Computed values

At the MACE-MPA-0+D3(BJ) (machine-learned potential) level, orthorhombic ScTaO4 (scandium tantalate) (Cmc21, No. 36) (external pressure of 12 GPa) shows an average volume per atom of 11.7 Å³/atom.

At the GW (G₀W₀@PBE) level, zinc-blende CdSe (F-43m) shows a calculated electronic band gap of 1.35 eV. In experiments on it, the band gap is 1.7 eV (sphalerite, 300 K, direct).

At the PBEsol level, monoclinic Pb3CdSe4 (C2/m, No. 12) (+1.5% (100) biaxial strain) shows an E(ε) − E(0) of 2.488 meV atom⁻¹ and a mean in-plane stress (negative in compression) of 1.024 GPa.

According to WC, hexagonal TaPbS2 (P63/mmc, No. 194) (remark: doubtful: it includes the strain energy of another functional's geometry) has a heat of formation of -0.95 eV per atom.

At the PBEsol level, orthorhombic Zr2TaCo2Si3 (Cmc21, No. 36) (+0.8% (001) biaxial strain) shows an average volume per atom of 14.7 Å³/atom.

According to r2SCAN, monoclinic Y2TaAsO8 (Cm, No. 8) ((100) in-plane biaxial strain of -3%, no out-of-plane cell relaxation) has an average electron effective mass of 1.54 m0.

At the PBEsol level, trigonal Pt2NiCuAl5 (P3m1, No. 156) (external pressure of 4.5 GPa) shows a volumetric strain of -3.175 %.

According to GLLB-SC, cubic Li2O (lithium oxide) (Fm-3m, No. 225) has a calculated minimum vertical band gap of 9.294 eV.

At the PET-MAD-S 1.6 (machine-learned potential) level, orthorhombic ordered Ga0.25Al0.75As (Amm2, No. 38) (+1.2% (100) biaxial strain) (remark: without LO-TO splitting) shows a highest-frequency Γ mode without LO–TO splitting of 373 cm^-1.

At the PBE level, Ge3Si3N8 (Cc) shows a calculated electronic band gap of 3.24 eV.

At the PET-OMAD-S (machine-learned potential) level, rhombohedral ZnAl (R-3m, No. 166) (remark: without LO-TO splitting) shows a highest-frequency Γ mode without LO–TO splitting of 282 cm^-1.

According to GLLB-SC, tetragonal HfSnO4 (P4/nbm, No. 125) has a calculated electronic band gap of 5.46 eV.

According to MS2, tetragonal La2Mn2O3Se2 (I4/mmm, No. 139) ([100] axis strained uniaxially by -3%) has a net magnetization of 0.18 μB per atom.

At the PBE+rVV10L level, Mn2SSe (P4mm) shows a net magnetization of 0.00 μB per atom.

According to HSE06, BN (F-43m) has a calculated electronic band gap of 5.94 eV. As measured, BN (F-43m) has a band gap of 6.1 eV (cubic, single crystal, indirect, absorption onset, reflectance and transmittance).

At the PBE+D3(BJ) level, monoclinic ordered Hf0.75Zr0.25S2 (P2/m, No. 10) shows an average nearest-neighbor distance at the 6-coordinate Zr site of 2.553 Å.